DFT results

Calculations on a substitutional Re impurity at the Mo site (ReMo) in tetragonal molybdenum disilicide (I4/mmm) with r²SCAN (remark: not checked against measurements) yield a ΔEf relative to the most stable Re site (Mo-rich limit set by E_f = 0 for a native defect) of 0.00 eV, a ΔEf relative to the most stable Re site (Si-rich limit set by E_f = 0 for a native defect) of 0.00 eV and a ΔEf relative to the most stable Re site (midpoint chemical potentials) of 0.00 eV.